* Zr2N2S (P63/mmc), electrons: HSE06 + spin-orbit coupling thermopower S with 1e+18 carriers/cm³ at 900 K -590 uV/K, thermopower S with 1e+19 carriers/cm³ at 900 K -392 uV/K, thermopower S with 1e+20 carriers/cm³ at 900 K -203 uV/K, thermopower S with 1e+21 carriers/cm³ at 900 K -68 uV/K
* Er2(C2O4)(HPO3)2·4H2O (P-1, no. 2): r2SCAN meta-GGA phonon cutoff frequency 3701 cm⁻¹, highest longitudinal-optic mode frequency at the Brillouin zone centre 3701 cm⁻¹, phonon band centre 876 cm⁻¹, θD (from mean phonon frequency) 1680 K, largest gap in the vibrational density of states (VDOS) 822 cm⁻¹, ZPVE 162.9 meV atom⁻¹
* Cu2GaAlO4 (P-3m1, no. 164), holes: HSE06 + spin-orbit coupling thermopower S with 1e+18 carriers/cm³ at 300 K 830 uV/K, thermopower S with 1e+19 carriers/cm³ at 300 K 631 uV/K, thermopower S with 1e+20 carriers/cm³ at 300 K 432 uV/K, thermopower S with 1e+21 carriers/cm³ at 300 K 231 uV/K
* Y2B3C2 (Cmmm, no. 65): r2SCAN meta-GGA phonon cutoff frequency 1588 cm⁻¹, phonon band centre 480 cm⁻¹, θD (from mean phonon frequency) 921 K, largest gap in the vibrational density of states (VDOS) 298 cm⁻¹, ZPVE 89.2 meV atom⁻¹, specific heat at constant volume at 298 K 0.507 J/(g K)
* Ge2MoO6 (C2/c, no. 15): r2SCAN+U (remark: has imaginary modes) most negative phonon frequency -58 cm⁻¹, phonon cutoff frequency 1001 cm⁻¹, highest longitudinal-optic mode frequency at the Brillouin zone centre 1001 cm⁻¹
* Ag3SbO4 (P4_122, no. 91): r2SCAN + spin-orbit coupling (remark: The undoped crystal's own electrons and holes change the coefficient by 10 μV/K or more up to 10¹⁹ per cm³ at 300 K, up to 10²⁰ at 600 K and up to 10²¹ at 900 K, and the second set's often at heavier doping and lower temperature too. Those values, of which some even have their sign reversed, hang on the gap, and on giving electrons and holes the same relaxation time. r2SCAN usually makes a gap too narrow. HSE06 gives these bands a gap of 1.04 eV) intrinsic a-axis thermopower at 300 K -287 uV/K, intrinsic a-axis thermopower at 600 K -181 uV/K, intrinsic a-axis thermopower at 900 K -156 uV/K, Seebeck tensor component Scc at 300 K without doping -364 uV/K, Seebeck tensor component Scc at 600 K without doping -212 uV/K, Seebeck tensor component Scc at 900 K without doping -171 uV/K
* TaS3 (P2_1/m, no. 11): r2SCAN + spin-orbit coupling (remark: The undoped crystal's own electrons and holes change the coefficient by 10 μV/K or more up to 10¹⁹ per cm³ at 300 K, up to 10²⁰ at 600 K and up to 10²⁰ at 900 K, and the second set's often at heavier doping and lower temperature too. Those values, of which some even have their sign reversed, hang on the gap, and on giving electrons and holes the same relaxation time. r2SCAN usually makes a gap too narrow. HSE06 gives these bands a gap of 0.49 eV) thermopower S at 300 K (undoped, direction of third-highest electrical conductivity) -122 uV/K, thermopower S at 600 K (undoped, direction of third-highest electrical conductivity) -53 uV/K, thermopower S at 900 K (undoped, direction of third-highest electrical conductivity) -24 uV/K
* MgCuAs (P4/nmm), electrons: r2SCAN + spin-orbit coupling (remark: The undoped crystal's own electrons and holes change the coefficient by 10 μV/K or more up to 10¹⁹ per cm³ at 300 K, up to 10²⁰ at 600 K and up to 10²⁰ at 900 K, and the second set's often at heavier doping and lower temperature too. Those values, of which some even have their sign reversed, hang on the gap, and on giving electrons and holes the same relaxation time. r2SCAN usually makes a gap too narrow. HSE06 gives these bands a gap of 0.16 eV) thermopower S with 1e+18 carriers/cm³ at 900 K 48 uV/K, thermopower S with 1e+19 carriers/cm³ at 900 K 30 uV/K, thermopower S with 1e+20 carriers/cm³ at 900 K -114 uV/K, thermopower S with 1e+21 carriers/cm³ at 900 K -104 uV/K
* PbBiVO5 (P-1): r2SCAN meta-GGA formation enthalpy -1.95 eV atom⁻¹
* Co2VO3(PO4) (Cm, no. 8): r2SCAN+U and HSE06 max. polar LO freq. 1155 cm⁻¹
* HoCr2Si2 (I4/mmm, no. 139): r2SCAN meta-GGA mean vibrational wavenumber of the Ho sublattice 109 cm⁻¹, mean vibrational wavenumber of the Cr sublattice 213 cm⁻¹, mean vibrational wavenumber of the Si sublattice 314 cm⁻¹
* ordered AgTe0.5Se0.5 (Cm, no. 8): r2SCAN + spin-orbit coupling (remark: The undoped crystal's own electrons and holes change the coefficient by 10 μV/K or more up to 10²¹ per cm³ at 300 K, up to 10²¹ at 600 K and up to 10²¹ at 900 K, and the second set's often at heavier doping and lower temperature too. Those values, of which some even have their sign reversed, hang on the overlap, and on giving electrons and holes the same relaxation time. r2SCAN can close a real gap. HSE06 gives these bands no gap) intrinsic carrier concentration ni at T = 300 K 6.9e+20 cm⁻³, intrinsic carrier concentration ni at T = 600 K 7.2e+20 cm⁻³, intrinsic carrier concentration ni at T = 900 K 7.8e+20 cm⁻³
* Ba3Lu4O9 (R3), electrons: HSE06 + spin-orbit coupling (S²σ/τ)_max at T = 300 K 5.0 ×10¹⁰ W/(m K² s), (S²σ/τ)_max at T = 600 K 8.9 ×10¹⁰ W/(m K² s), (S²σ/τ)_max at T = 900 K 13 ×10¹⁰ W/(m K² s)
* Li8TaNb7O24 (R3): r2SCAN meta-GGA powder SHG coefficient 12.6 pm/V, d_max for E(2ω) ∥ E(ω) 22.3 pm/V, Miller coefficient 0.217 pm/V
* CdPtF6 (R-3, no. 148): r2SCAN meta-GGA high-frequency relative permittivity 2.83, ionic dielectric constant ε_ion 2.32, refractive index n 1.68, birefringence Δn 0.044, sub-gap reflectivity R 0.065, αel 9.98 Å³ per formula unit
* YInMo2O8 (P-3m1, no. 164): r2SCAN+U (remark: has imaginary modes; without LO-TO splitting) maximum zone-center phonon frequency (no LO-TO splitting) 967 cm⁻¹
* SrCaZnSb2 (Cmc2_1, no. 36): r2SCAN+rVV10 and r2SCAN single-crystal elastic constant C44 18.5 GPa, single-crystal elastic constant C55 32.9 GPa, single-crystal elastic constant C66 42.8 GPa
* LuYO3 (C2): r2SCAN meta-GGA high-frequency relative permittivity 3.81, ionic dielectric constant ε_ion 8.99, refractive index n 1.95, birefringence Δn 0.002, sub-gap reflectivity R 0.104, αel 8.31 Å³ per formula unit
* Sr2CuO2Br2 (I4/mmm, no. 139), at 300 K: r2SCAN+rVV10 cubic anharmonicity of the forces at classical thermal amplitudes as a percentage of the harmonic term 18, percent 4-phonon contribution to τ⁻¹ of heat-carrying phonons 7, percentage contribution of tunneling to thermal conductivity 3
* Ba4In6O13 (Iba2, no. 45): r2SCAN meta-GGA max. longitudinal piezo coefficient e 0.44 C/m2, highest longitudinal piezoelectric charge constant d 4.5 pC/N, largest shear piezoelectric strain coefficient 8.2 pC/N, unsigned hydrostatic piezo coefficient dh 0.2 pC/N, highest longitudinal piezoelectric coefficient g 31.6 mV m/N, square of the maximum thickness-mode electromechanical coupling factor 0.8 %
* NiCuSb2 (P-3m1, no. 164): PBEsol + spin-orbit coupling temperature coefficient of resistivity at 300 K 0.35 % per K, ρ(77 K) 1.6 uOhm cm, 8 nm wire resistivity at 300 K along the best of three axes 20 uOhm cm, current-weighted carrier mean free path ℓ (300 K) 14 nm, Drude momentum relaxation time at 300 K 14 fs, electronic contribution to the thermal conductivity at 300 K (Wiedemann–Franz law) 83 W/(m·K)
* α-NaVO3 (C2/c): r2SCAN meta-GGA powder SHG coefficient 0.00 pm/V, d_max for E(2ω) ∥ E(ω) 0.00 pm/V
* ZrP2S7 (Fddd, no. 70), at 600 K: r2SCAN+rVV10 intragranular κ_lat along the a axis (grain size 100 nm) 0.67 W/(m·K), intragrain lattice thermal conductivity along b for a grain size of 100 nm 0.90 W/(m·K), single-grain lattice thermal conductivity κl (c axis, 100 nm grain) 1.1 W/(m·K)
* Ca2PdF6 (Cmce, no. 64), CB electrons: r2SCAN + spin-orbit coupling (remark: The electrons are so heavy that they may hop rather than move in bands, which the calculation assumes) thermopower S with 1e+18 carriers/cm³ at 900 K -833 uV/K, thermopower S with 1e+19 carriers/cm³ at 900 K -639 uV/K, thermopower S with 1e+20 carriers/cm³ at 900 K -440 uV/K, thermopower S with 1e+21 carriers/cm³ at 900 K -237 uV/K